Computed values

Co(CO)3(NO)* ⟶ Co(CO)3* + NO* on Co/Si-terminated CoSi(100) with an H areal density of 12.8 atoms per nm², in-plane cell area 1.17 nm² | harmonic transition-state theory on rev-vdW-DF2 (remark: this method missed its lab check on clean surfaces' barriers; the layer rearranges into a higher form than its reference, and a lower one may exist; an adsorbed state may be short-lived; it may split as it lands; only an estimate, as no saddle converged; may be too fast, as any rise to the separated fragments isn't counted; further bonds break past the saddle) | log10 of the forward rate constant in s⁻¹ (200 °C): 5.0 | log10 of the forward rate constant in s⁻¹ (300 °C): 6.4 | log10 of the forward rate constant in s⁻¹ (400 °C): 7.5
α-gallium nitride, Li-H pair (Li_Ga–H_i), charge 0, spin 1/2, about Cs symmetry, nucleus: H with 1 N at 1.01 Å and 1 Li at 1.90 Å, part of the defect, 2.82 Å from the atom with the most spin | DFT-HSE06 | isotropic ¹H hyperfine coupling a: 0.47 MHz | axial ¹H hyperfine coupling b (A∥ = a + 2b): 3.28 MHz | net spin on the atom (in its Voronoi cell): 0.003 electrons
amorphous gallium zinc oxide with an atomic Ga:Zn ratio of 1:1, Ga atom (bonded to 4 O; 3.04 Å from the defect) at interstitial H (charge -1; as a hydroxyl; nearest metals Zn at 2.4 Å, Zn at 2.5 Å, Ga at 2.6 Å, Zn at 2.7 Å and Ga at 2.9 Å) | HSE06 on r2SCAN geometries (remark: such values missed their lab check; a learned potential made the glass; metals trap two of the electrons) | quadrupole coupling C_Q of ⁷¹Ga: 17.1 MHz
fluorinated m-HfO2(-111) at a coverage of 18.3 F atoms nm⁻², surface O atom (bonded to 3 Hf; 3.3 Å below the adsorbate-free surface's top heavy atom; one of 2 alike) beside intact adsorbed Zr(NMe2)4, adsorption density 0.76 nm⁻² | PBEsol ΔSCF on r2SCAN+rVV10 geometries (remark: its lab check passed, but had no case like this; the surface is metastable, as it has a lower form; a bond of the surface opens) | core-level O 1s binding energy (from the vacuum level of the adsorbate-free surface, calibrated to one measured line): 537.47 eV | core-level O 1s binding-energy shift (relative to the substrate's own line): -0.36 eV
Si on C's site near the interface of nitrided SiO2 on the polar faces of 4H-SiC, 3.1 Å into the 4H-SiC from interface 2, the C face, (000-1), of 4H-SiC against nitrided SiO2, at a site bonded to 4 Si | DFT-r2SCAN (remark: one site in one model; the same calculation in HSE06 missed its lab check) | effective correlation energy U (charge -1): -0.15 eV
Ga2O3 in the amorphous state, Ga atom (with a share of the trapped electrons; neighbours O at 1.90, 1.90 and 1.94 Å; H at 2.13 Å; nearest metal Ga at 2.41 Å; 1.68 Å from the defect) at an O vacancy holding one H (charge -1; as H on metal; the missing O was bonded to 3 Ga; nearest metals Ga at 1.7 Å, Ga at 1.7 Å, Ga at 2.0 Å, Ga at 3.3 Å and Ga at 3.3 Å) | DFT-r2SCAN (remark: a learned potential made the glass; metals trap two of the electrons) | gain of s electrons in the atom's sphere (relative to the same atom without the defect): 0.09
4H-SiC (space group P63mc), C on Si's site next to a vacancy of Si, in its lowest form at each charge | DFT-HSE06 (remark: the spin is unsure; not checked against measurements) | relaxation volume (charge -2, Fermi level at the valence band top): -6.1 Å³ | relaxation volume (charge -2, Fermi level at the conduction band bottom): -6.9 Å³ | slope of the formation energy with tensile biaxial strain in the (001) plane (charge -2, Fermi level at the valence band top): 272 meV/% | slope of the formation energy with tensile strain under uniaxial stress along [100] (charge -2, Fermi level at the valence band top, minimum over orientations): 103 meV/% | slope of the formation energy with tensile strain under uniaxial stress along [100] (charge -2, Fermi level at the valence band top, maximum over orientations): 116 meV/%
zinc-blende InAs (space group F-43m), vacancy on In's site, charge -3 | r2SCAN + T-matrix (remark: not checked against measurements; the defect's scattering is probably a little low; a charged defect's resonance can depend on the cell's size; the host's gap nearly or wholly closes in this functional; a lower structure may have been missed; this charge state may not be the stable one) | lowest resonant phonon-scattering frequency (sharp or broad, from the scattering phase shifts): 2.4 THz
face-centered cubic cobalt, substitutional Y (Y_Co) | DFT-PBEsol (remark: the same calculation in RPBE missed its lab check) | relaxation volume: 12.4 Å³ | slope of the formation energy with tensile biaxial strain in the (111) plane: -269 meV/% | slope of the formation energy with tensile strain under uniaxial stress along [100]: -50 meV/%
uncovered AlN(10-10), band of the antisymmetric N-C stretch of CH3 bonded to N (the highest in wavenumber of 3 such; one mode per cell) at the reacting site after the step Hf(NMe2)4 → Hf(NMe2)3* + NMe2*, in-plane cell area of 0.9 nm² | DFT-PBEsol (remark: not checked against measurements; the product may have lower forms; rough, from few k-points) | infrared intensity (per cell, summed over both in-plane directions): 36 km/mol
HZO (space group Pc, #7), N in an interstitial position (N_i), total magnetic moment 0 μB for q = +5 and 1 μB for q = +4, metastable configuration at q = +4 | DD-r2SCAN (remark: one charge is never the lowest (negative U); an unsure charge correction; a lower structure may be missing) | transition level above valence band (+5/+4): 1.16 eV | transition level below conduction band (+5/+4): 5.17 eV
ScAl (space group Pm-3m, #221), free-standing wire, 0.47 nm across and running along [100],, wire stoichiometry Al2Sc, 3 atoms in the 1D unit cell | DFT-r2SCAN (remark: the relaxation wasn't fully converged; magnetic here, unlike the bulk, perhaps spuriously) | largest atomic magnetic moment: 0.34 μB | lowest atomic magnetic moment (negative if opposed to the largest): 0.01 μB | net sum of the atomic magnetic moments (per 3-atom cell): 0.36 μB